Calculated properties

r2SCAN+SOC run on Ta4AuC2As (#187) finished: density of states within about 0.2 eV of the Fermi level = 0.306 states/eV per atom
r2SCAN run on Rh3Ni (#47) finished: density of states within about 0.2 eV of the Fermi level = 1.500 states/eV per atom, mean Fermi velocity = 2.912 10⁵ m/s, shear modulus (Hill average) = 133.3 GPa, Young's modulus (Hill average) = 343.0 GPa, Poisson's ratio (Hill average) = 0.286, longitudinal speed of sound in a polycrystal = 6.160 km/s